Simulation summary

the reaction Sc(Me-amd)Cp2* → Sc(cyclo[CCHCHCHCH])(Me-amd)(Cp)* + H* on Al/Sc-terminated Al3Sc(111) precovered with 2.0 (Cp) per nm² (2.03 nm² cell, Me-amd: N,N'-dimethylacetamidinate) was studied in harmonic transition-state theory on rev-vdW-DF2 (remark: this method missed its lab check on clean surfaces' barriers; any barrier to entering the layer is left out; may be too fast, as any rise to the separated fragments isn't counted), where its log₁₀ of the reaction probability per gas-surface collision at 300 °C, without blocking by the layer equals -7.7. the reaction Si3H8* → SiH3SiHSiH3* + H* on Si-terminated C54-TiSi2(111) precovered with 3.9 (Cp) per nm² (1.82 nm² cell) was studied in harmonic transition-state theory on r2SCAN+rVV10//rev-vdW-DF2 (remark: the same calculation in rev-vdW-DF2 missed its lab check on clean surfaces' barriers; the layer has a lower arrangement that the search missed; the surface itself rearranges; the layer rearranges into a higher form than its reference, and a lower one may exist; the barrier may be too low, as DFT didn't follow the whole path), where its log₁₀ of the reaction probability per gas-surface collision at 300 °C, without blocking by the layer equals -20.4. the reaction SiH2Cl2* → SiH2Cl* + Cl* on Si-terminated NbSi2(10-12) precovered with 16.9 Nb per nm² (1.53 nm² cell) was studied in harmonic transition-state theory on RPBE//rev-vdW-DF2 (remark: the layer has a lower arrangement that the search missed; the surface itself rearranges; the layer is metastable; further bonds break past the saddle), where its reactive sticking coefficient at 300 °C (log10) equals 0.0. the reaction Cu(iPr-amd)* → Cu(CH3CH(CH2)NC(CH3)NCH(CH3)CH3)* + H* on Al-terminated θ-CuAl2(001) precovered with 5.5 C2H5 per nm² (1.83 nm² cell, iPr-amd: N,N'-diisopropylacetamidinate) was studied in harmonic transition-state theory on rev-vdW-DF2 (remark: this method missed its lab check on clean surfaces' barriers; the surface itself rearranges; the layer rearranges into a higher form than its reference, and a lower one may exist; may be too fast, as any rise to the separated fragments isn't counted), where its log₁₀ of the reaction probability per gas-surface collision at 300 °C, without blocking by the layer equals -6.3. the reaction Ru(cymene)(chd)* → Ru(cyclo[CH2CHCHCHCHCH])(cymene)* + H* on Ru(0001) precovered with 5.7 CO per nm² (1.59 nm² cell, chd: 1,3-cyclohexadiene, cymene: p-cymene) was studied in harmonic transition-state theory on RPBE//rev-vdW-DF2 (remark: any barrier to entering the layer is left out; may be too fast, as any rise to the separated fragments isn't counted), where its log₁₀ of the reaction probability per gas-surface collision at 300 °C, without blocking by the layer equals -23.6. H₂O(ads) → OH(ads) + H(ads) on Mo(321) at a N(CH₃)₂ precoverage of 3.6 nm⁻² (1.11 nm² of surface per periodic cell) was studied in harmonic transition-state theory on optB88-vdW//rev-vdW-DF2 (remark: the same calculation in rev-vdW-DF2 missed its lab check on clean surfaces' barriers; any barrier to entering the layer is left out), where its log₁₀ of the reaction probability per gas-surface collision at 300 °C, without blocking by the layer equals -0.3. Within harmonic transition-state theory on r2SCAN+rVV10//rev-vdW-DF2, the reaction H2* → 2 H* on Ni/Si-terminated NiSi(111) precovered with 1.9 (EtCp) per nm² (1.54 nm² of surface per periodic cell) (remark: the same calculation in rev-vdW-DF2 missed its lab check on clean surfaces' barriers; any barrier to entering the layer is left out) is found to have a log₁₀ of the reaction probability per gas-surface collision at 300 °C, without blocking by the layer of -2.9. the reaction CH3CH2I* → CH3CHI* + H* on Rh(111) precovered with 6.0 Cl per nm² (1.01 nm² cell) was studied in harmonic transition-state theory on optB88-vdW//rev-vdW-DF2 (remark: the same calculation in rev-vdW-DF2 missed its lab check on clean surfaces' barriers; any barrier to entering the layer is left out), where its log₁₀ of the reaction probability per gas-surface collision at 300 °C, without blocking by the layer equals -3.2. Within harmonic transition-state theory on RPBE//rev-vdW-DF2, the reaction Si2Cl6* → SiCl2SiCl3* + Cl* on Si-terminated TaSi2(10-12) precovered with 6.5 CH3O per nm² (1.53 nm² cell) (remark: the surface itself rearranges; the barrier may be too low, as DFT didn't follow the whole path; may be too fast, as any rise to the separated fragments isn't counted) is found to have a log₁₀ of the reaction probability per gas-surface collision at 300 °C, without blocking by the layer of -22.5. Si₂H₆(ads) → SiH₃SiH₂(ads) + H(ads) on MoSi₂(112) (tetragonal, Si termination, Cl precoverage 4.8 nm⁻²) (1.24 nm² of surface per periodic cell) was studied in harmonic transition-state theory on r2SCAN+rVV10//rev-vdW-DF2 (remark: the same calculation in rev-vdW-DF2 missed its lab check on clean surfaces' barriers; the surface itself rearranges; the layer rearranges into a higher form than its reference, and a lower one may exist; any barrier to entering the layer is left out; only an estimate, as no saddle converged), where its log₁₀ of the reaction probability per gas-surface collision at 300 °C, without blocking by the layer equals -3.9. Within harmonic transition-state theory on optB88-vdW//rev-vdW-DF2, the elementary step Co(CO)₄* → Co(CO)₃* + CO* on CoAl(110) (Al/Co termination) precovered with 2.2 CH₃CH(CH₂)CH₃ per nm² (0.91 nm² of surface per periodic cell) (remark: the same calculation in rev-vdW-DF2 missed its lab check on clean surfaces' barriers; may be too fast, as any rise to the separated fragments isn't counted) is found to have a log₁₀ of the reaction probability per gas-surface collision at 300 °C, without blocking by the layer of 0.0. Within harmonic transition-state theory on optB88-vdW//rev-vdW-DF2, *Al(CH₃)₃ decomposition to *Al(CH₃)₂ + *CH₃ over the Al-terminated (100) facet of RuAl already covered by 13.0 F adatoms per nm² (1.07 nm² of surface per periodic cell) (remark: the same calculation in rev-vdW-DF2 missed its lab check on clean surfaces' barriers; the surface itself rearranges; the layer rearranges into a higher form than its reference, and a lower one may exist; any barrier to entering the layer is left out; an earlier saddle may be higher) is found to have a log₁₀ of the reaction probability per gas-surface collision at 300 °C, without blocking by the layer of 0.0. the reaction TiCpCl3* → TiCpCl2* + Cl* on Al-terminated Al3Ti(110) precovered with 7.1 CH3 per nm² (1.4 nm² of surface per periodic cell) was studied in harmonic transition-state theory on rev-vdW-DF2 (remark: this method missed its lab check on clean surfaces' barriers; the layer has a lower arrangement that the search missed; the saddle has no imaginary mode on a rigid slab; the program warned about an electronic state; the search may have missed a lower arrangement of the layer; the layer is metastable; may be too fast, as any rise to the separated fragments isn't counted), where its log₁₀ of the reaction probability per gas-surface collision at 300 °C, without blocking by the layer equals -9.2. the reaction SiH3CH3* → SiH2CH3* + H* on Si-terminated tetragonal WSi2(112) precovered with 8.0 Cl per nm² (1.24 nm² cell) was studied in harmonic transition-state theory on optB88-vdW//rev-vdW-DF2 (remark: the same calculation in rev-vdW-DF2 missed its lab check on clean surfaces' barriers; the layer has a lower arrangement that the search missed; the surface itself rearranges; counts from the reactant's rearranged layer; the top may be too high, as its layer is in a higher form than the reactant's; may include a further rebuilding of the surface), where its log₁₀ of the reaction probability per gas-surface collision at 300 °C, without blocking by the layer equals -17.0. the reaction RuF5* → RuF4* + F* on Ru/Si-terminated CsCl-type RuSi(110) precovered with 3.1 N(CH3)2 per nm² (0.97 nm² cell) was studied in harmonic transition-state theory on r2SCAN+rVV10//rev-vdW-DF2 (remark: the same calculation in rev-vdW-DF2 missed its lab check on clean surfaces' barriers; the saddle has no imaginary mode on a rigid slab; may be too fast, as any rise to the separated fragments isn't counted), where its log₁₀ of the reaction probability per gas-surface collision at 300 °C, without blocking by the layer equals 0.0. the reaction AlH3(N(CH3)3)* → AlH3* + N(CH3)3* on Al/Ir-terminated IrAl(110) precovered with 15.6 Ir per nm² (1.02 nm² of surface per periodic cell) was studied in harmonic transition-state theory on RPBE//rev-vdW-DF2 (remark: no saddle, and the path may rise further; may be too fast, as any rise to the separated fragments isn't counted), where its reactive sticking coefficient at 300 °C (log10) equals 0.0. the reaction SiH2Cl2* → SiHCl2* + H* on Co/Si-terminated CoSi(100) precovered with 2.6 acac per nm² (1.56 nm² cell, acac: acetylacetonate) was studied in harmonic transition-state theory on r2SCAN+rVV10//rev-vdW-DF2 (remark: the same calculation in rev-vdW-DF2 missed its lab check on clean surfaces' barriers; any barrier to entering the layer is left out; the slab's lower magnetic state isn't used), where its log₁₀ of the reaction probability per gas-surface collision at 300 °C, without blocking by the layer equals -0.2. the surface reaction RhCl₃(ads) → RhCl₂(ads) + Cl(ads) on Al/Rh-terminated RhAl(110) initially covered with CH₃CH(CH₂)CH₃ at 3.0 per nm² (1.01 nm² of surface per periodic cell) was studied in harmonic transition-state theory on optB88-vdW//rev-vdW-DF2 (remark: the same calculation in rev-vdW-DF2 missed its lab check on clean surfaces' barriers; the layer rearranges into a higher form than its reference, and a lower one may exist; may be too fast, as any rise to the separated fragments isn't counted), where its log₁₀ of the reaction probability per gas-surface collision at 300 °C, without blocking by the layer equals 0.0. Within harmonic transition-state theory on r2SCAN+rVV10//rev-vdW-DF2, the reaction Ni(CH2CHCH2)(Cp)* → Ni(cyclo[CCHCHCHCH])(CH2CHCH2)* + H* on Ni-terminated δ-Ni2Si(100) (axes b < a < c) precovered with 1.9 CH2CHCH2 per nm² (1.05 nm² cell) (remark: the same calculation in rev-vdW-DF2 missed its lab check on clean surfaces' barriers; the barrier may be too high, as the path starts above the reactants' lowest state; may be too fast, as any rise to the separated fragments isn't counted) is found to have a log₁₀ of the reaction probability per gas-surface collision at 300 °C, without blocking by the layer of 0.0. Within harmonic transition-state theory on optB88-vdW//rev-vdW-DF2, the reaction Ti(CH3)Cl3* → Ti(CH2)Cl3* + H* on Al-terminated γ-TiAl(110) precovered with 8.8 CH3 per nm² (1.37 nm² cell) (remark: the same calculation in rev-vdW-DF2 missed its lab check on clean surfaces' barriers; the layer has a lower arrangement that the search missed; the surface itself rearranges; the search may have missed a lower arrangement of the layer; may include a further rebuilding of the surface; the layer is metastable; any barrier to entering the layer is left out; only an estimate, as no saddle converged; may be too fast, as any rise to the separated fragments isn't counted) is found to have a log₁₀ of the reaction probability per gas-surface collision at 300 °C, without blocking by the layer of -8.9. Within harmonic transition-state theory on rev-vdW-DF2, the elementary step CH₃CH(CH₃)OH* → CH₃CH(CH₂)OH* + H* on the Ir(111) surface precovered by 2.5 Me-amd nm⁻² (1.61 nm² cell, Me-amd: N,N'-dimethylacetamidinate) (remark: this method missed its lab check on clean surfaces' barriers; any barrier to entering the layer is left out; may be too fast, as any rise to the separated fragments isn't counted) is found to have a log₁₀ of the reaction probability per gas-surface collision at 300 °C, without blocking by the layer of -5.9. Within harmonic transition-state theory on rev-vdW-DF2, the reaction SiH3CH3* → CH3* + SiH3* on Si-terminated CoSi2(111) precovered with 9.9 Cl per nm² (1.12 nm² cell) (remark: this method missed its lab check on clean surfaces' barriers; the layer has a lower arrangement that the search missed; the surface itself rearranges; may include a further rebuilding of the surface; no saddle, and the path may rise further) is found to have a log₁₀ of the reaction probability per gas-surface collision at 300 °C, without blocking by the layer of -28.2. the reaction Al(CH3)3* → Al(CH3)2* + CH3* on Al/Ni-terminated NiAl(110) precovered with 2.4 dmap per nm² (1.64 nm² cell, dmap: 1-dimethylamino-2-propoxide) was studied in harmonic transition-state theory on r2SCAN+rVV10//rev-vdW-DF2 (remark: the same calculation in rev-vdW-DF2 missed its lab check on clean surfaces' barriers; the layer has a lower arrangement that the search missed; the saddle has no imaginary mode on a rigid slab; any barrier to entering the layer is left out), where its log₁₀ of the reaction probability per gas-surface collision at 300 °C, without blocking by the layer equals -4.2. Within harmonic transition-state theory on rev-vdW-DF2, the reaction SiO* → O* + Si* on Si-terminated Mo3Si(110) precovered with 11.8 O per nm² (1.35 nm² of surface per periodic cell) (remark: this method missed its lab check on clean surfaces' barriers; the layer has a lower arrangement that the search missed; the barrier may be too high, as the path starts above the reactants' lowest state; the saddle has no imaginary mode on a rigid slab; the surface itself rearranges; the layer rearranges into a higher form than its reference, and a lower one may exist; any barrier to entering the layer is left out) is found to have a log₁₀ of the reaction probability per gas-surface collision at 300 °C, without blocking by the layer of 0.0.